First-principles data

[HSE06] tetragonal Au1 Ga4 Ge3 Sr2 (P-4m2), Hg substituting for Au (HgAu), 1 out of 4: electronic DOS in a window of about ±0.4 eV centered on the Fermi energy = 0.264 states/eV per atom
[HSE06] tetragonal In9 La1 Y2 (P4/mmm), Zr substituting for Y (ZrY), 1 out of 4: electronic DOS in a window of about ±0.4 eV centered on the Fermi energy = 0.370 states/eV per atom
[r²SCAN] Ti2CF2 MXene, neutral C vacancy (VC), 35-atom host supercell: electronic DOS in a window of about ±0.4 eV centered on the Fermi energy = 0.434 states/eV per atom
[optB86b-vdW] CaNiAsN (P4/nmm): electronic DOS in a window of about ±0.4 eV centered on the Fermi energy = 0.378 states/eV per atom
[rVV10] trigonal N3 Ti2 Zr1 (P-3m1): electronic DOS in a window of about ±0.4 eV centered on the Fermi energy = 0.401 states/eV per atom
[HSE06] SnGe8Si (R3m), C substituting for Ge (site 4 of 8), 1 in 24: electronic DOS in a window of about ±0.4 eV centered on the Fermi energy = 0.038 states/eV per atom
[PBEsol] tetragonal As2 Co1 Fe1 Pd2 (P-4m2): electronic DOS in a window of about ±0.4 eV centered on the Fermi energy = 0.928 states/eV per atom, spin polarization around the Fermi energy = -8.75 %, VRH shear modulus G = 44.31 GPa, polycrystalline Young's modulus (Hill) = 123.2 GPa, elastic modulus C11 = 241.2 GPa, elastic modulus C12 = 142.2 GPa
[HISS] monoclinic Ir3 Y1 (C2/m), neutral interstitial H (H_i), 36-atom host supercell: electronic DOS in a window of about ±0.4 eV centered on the Fermi energy = 0.556 states/eV per atom
[vdW-DF-C09] NbMoCoAl9 (P312), neutral Al vacancy (site 3 of 4), 36-atom cell: electronic DOS in a window of about ±0.4 eV centered on the Fermi energy = 0.622 states/eV per atom, spin polarization around the Fermi energy = -2.38 %, total spin magnetic moment of the cell = 1.253 Bohr magnetons, maximum local spin moment = 0.527 Bohr magnetons
[r²SCAN] tetragonal Co1 Ga2 Hf2 Ir2 Ni1 (P-4m2): electronic DOS in a window of about ±0.4 eV centered on the Fermi energy = 0.417 states/eV per atom, spin polarization around the Fermi energy = 26.32 %, maximum local spin moment = 1.419 Bohr magnetons
[HSE06] Ta2Zn3Al3 (Pmmm): electronic DOS in a window of about ±0.4 eV centered on the Fermi energy = 0.249 states/eV per atom
[r²SCAN] UPtAl (P-62m), neutral U-on-Pt antisite (next to 3 Al and 6 U), 27-atom cell: electronic DOS in a window of about ±0.4 eV centered on the Fermi energy = 1.037 states/eV per atom, spin polarization around the Fermi energy = 35.59 %, total spin magnetic moment of the cell = 16.67 Bohr magnetons, maximum local spin moment = 2.030 Bohr magnetons
[HSE03] triclinic Ag4 Al7 Ca3 (P-1), neutral Ag vacancy (VAg) (9-fold site), 28-atom host supercell: electronic DOS in a window of about ±0.4 eV centered on the Fermi energy = 0.322 states/eV per atom
[PBEsol] VWIrRh5 (Amm2): electronic DOS in a window of about ±0.4 eV centered on the Fermi energy = 0.658 states/eV per atom, VRH shear modulus G = 166.5 GPa, polycrystalline Young's modulus (Hill) = 424.8 GPa, ω_max(Γ) of the simulation cell = 262.3 cm^-1, ΔE_mix vs. Amm2 W2IrRh5 and Amm2 V2IrRh5 = -3.500 meV per atom, Hill-averaged Poisson ratio = 0.276
[WC] tetragonal Mg3 Pt12 W1 (P4/mmm), Sn substituting for Mg (SnMg) (site 1 of 2), 1 out of 6: electronic DOS in a window of about ±0.4 eV centered on the Fermi energy = 0.635 states/eV per atom
[r²SCAN] GeSi4C (Imm2), neutral C-on-Si antisite (next to 1 C), 30-atom cell: electronic DOS in a window of about ±0.4 eV centered on the Fermi energy = 0.024 states/eV per atom
[HSE06] monoclinic Cu2 Hg1 S3 Sn1 Te1 (Cm), P substituting for S (PS) (site 2 of 2), 1 out of 12: electronic DOS in a window of about ±0.4 eV centered on the Fermi energy = 0.236 states/eV per atom
[r²SCAN+SOC] orthorhombic Ag1 Au4 Ba2 Sb3 (C222): electronic DOS in a window of about ±0.4 eV centered on the Fermi energy = 0.294 states/eV per atom
[HSEsol] trigonal Pt4 S3 Se7 Ti1 (P3m1), I substituting for S (IS) (site 1 of 3), 1 out of 9: electronic DOS in a window of about ±0.4 eV centered on the Fermi energy = 0.193 states/eV per atom
[PBEsol] MoPt2Si3 (Pmc21), neutral Pt vacancy (10-fold site), 24-atom cell: electronic DOS in a window of about ±0.4 eV centered on the Fermi energy = 0.264 states/eV per atom
[PBEsol] tetragonal Hf3 Si1 (I-4): electronic DOS in a window of about ±0.4 eV centered on the Fermi energy = 0.869 states/eV per atom
[optB86b-vdW] tetragonal Al6 Ir1 Ni3 Pt2 (P4mm), neutral Ni vacancy (VNi) (next to 8 Al, 1 Ir and 5 Ni), 48-atom host supercell (remark: doubtful: a reported test of magnetic order or of stability may not show what is said of it): electronic DOS in a window of about ±0.4 eV centered on the Fermi energy = 0.358 states/eV per atom
[TM] La4Ni3O8 (I4/mmm), Ge substituting for Ni (site 1 of 2), 1 in 6 (remark: doubtful): electronic DOS in a window of about ±0.4 eV centered on the Fermi energy = 0.248 states/eV per atom, spin polarization around the Fermi energy = -7.82 %, total spin magnetic moment of the cell = 0.582 Bohr magnetons, maximum local spin moment = 0.874 Bohr magnetons
[r²SCAN-L] A15 Nb3Ir: electronic DOS in a window of about ±0.4 eV centered on the Fermi energy = 0.748 states/eV per atom